DFT results

Calculations on RbCuIn6 intermetallic (P4/mmm, tetragonal) with r2SCAN yield a calculated Eg of 0.0 eV. Calculations on an isolated Yb solute atom in titanium molybdenum carbide (Ti4MoC4) (I4/m, tetragonal) with r2SCAN yield a solution energy of Yb of 0.84 eV, a ΔH_sol(Yb) at saturation of 0.84 eV and an Yb solute misfit volume ΔV of 8.0 Å3.